Simulation summary

According to r2SCAN, Tl4Sn3O12 (space group P-1, triclinic) has a shear modulus of 49 GPa and a Young's modulus of 134 GPa.
According to PBEsol, Ca4Al6O13 (space group I-43m) has a shear modulus of 33 GPa and a Young's modulus of 89 GPa.
At the r2SCAN level, Ti12Mo4N15 (space group P4/mmm, tetragonal) shows a shear modulus of 187 GPa and a Young's modulus of 466 GPa.
According to r2SCAN, calcium indate (space group Fd-3m, cubic) has a shear modulus of 41 GPa and a Young's modulus of 112 GPa.
At the r2SCAN+rVV10 level, SbB3O6 (space group P2_12_12_1, orthorhombic) shows a shear modulus of 18 GPa and a Young's modulus of 41 GPa.
At the r2SCAN+rVV10 level, 1T-VSe2 (space group P-3m1) shows a shear modulus of 8 GPa and a Young's modulus of 23 GPa.
According to r2SCAN+rVV10, Sn2SeS (space group R3m) has a shear modulus of 17 GPa and a Young's modulus of 43 GPa.
At the r2SCAN+rVV10 level, SrLaYScO5Cl (space group P4/nmm) shows a shear modulus of 53 GPa and a Young's modulus of 137 GPa.
At the r2SCAN level, Sc3Ru2ZnN (space group Fd-3m, cubic) shows a shear modulus of 73 GPa and a Young's modulus of 189 GPa.
According to r2SCAN, NbNi5Zn2Sb2 (space group I4/mmm, tetragonal) has a shear modulus of 35 GPa and a Young's modulus of 95 GPa.
At the r2SCAN level, MnHfO3 (space group R-3) shows a shear modulus of 55 GPa and a Young's modulus of 148 GPa.
At the r2SCAN level, Tl2TiF6 (space group P-3m1, trigonal) shows a shear modulus of 11 GPa and a Young's modulus of 30 GPa.
According to r2SCAN, Ba8Au9Bi9 (space group P6_3mc, hexagonal) has a shear modulus of 20 GPa and a Young's modulus of 52 GPa.
According to r2SCAN, Rh2Ir2Si3Sb (space group P2_1/c, monoclinic) has a shear modulus of 94 GPa and a Young's modulus of 243 GPa.
At the r2SCAN level, Fe3CoSi4 (space group R3) shows a shear modulus of 123 GPa and a Young's modulus of 312 GPa.
According to r2SCAN, LuTi30C31 (space group R-3, rhombohedral) has a shear modulus of 185 GPa and a Young's modulus of 447 GPa.
At the r2SCAN level, Co3CuSi4 (space group R3) shows a shear modulus of 94 GPa and a Young's modulus of 247 GPa.
According to r2SCAN, Mg12O11 (space group P4/mmm, tetragonal) has a shear modulus of 118 GPa and a Young's modulus of 279 GPa.
At the r2SCAN level, Na2BaMg(PO4)2 (space group P-3) shows a shear modulus of 52 GPa and a Young's modulus of 130 GPa.
At the r2SCAN level, ScFe6Sn5Ge (space group P-6m2) shows a shear modulus of 66 GPa and a Young's modulus of 164 GPa.
At the r2SCAN+rVV10 level, GaV4Te4Se4 (space group F-43m) shows a shear modulus of 34 GPa and a Young's modulus of 86 GPa.
According to r2SCAN+rVV10, lithium aluminum disulfide (space group P-4m2, tetragonal) has a shear modulus of 24 GPa and a Young's modulus of 64 GPa.
According to r2SCAN, ScWC2 (space group P6_3/mmc, hexagonal) has a shear modulus of 180 GPa and a Young's modulus of 442 GPa.
According to r2SCAN, Ti3W4C7 (space group P6_3/mmc, hexagonal) has a shear modulus of 253 GPa and a Young's modulus of 609 GPa.